Calculated properties

formula & symmetry & functional & volume per atom [Å3/atom] \\
\hline
MgSc$_{4}$Al$_{5}$ & P4/mmm & HSE06 & 19.2 \\